Simulation summary

We ran rev-vdW-DF2 on the reaction CH3C(C)C(C)CH3* → CH3C(C)C(C)CH2* + H* on Ru(0001) (remark: not checked against measurements) and found that its reaction energy relative to isolated adsorbed species, without coadsorbate interactions is -0.09 eV. We ran optB88-vdW//rev-vdW-DF2 on the reaction MoCpCl* → Mo(Cp)* + Cl* on Mo(110) (remark: this method puts whole depositions too far uphill) and found that its reaction energy relative to isolated adsorbed species, without coadsorbate interactions is 0.07 eV. When the reaction O-H* + HfCp2Cl2 → O-Hf(C5H5)2Cl* + HCl (HfCp2Cl2 = dichlorobis(cyclopentadienyl)hafnium) on methylated a-SiO₂ representing SiOCH, with surface densities of 2.8 nm⁻² for Si-CH₃ and 1.4 nm⁻² for OH (1.45 nm² surface unit cell) is calculated with rev-vdW-DF2//r2SCAN+rVV10 (remark: not checked against measurements; one patch of a glass that a learned potential made; the slab may have a lower form), the energy of the adsorbed products relative to the separated reactants is -0.49 eV, the reaction energy from the separated reactants to the separated products is -0.09 eV, the overall reaction energy, separated reactants to separated products (annealed surface) is -0.24 eV and the gaseous product desorption energy is 0.40 eV.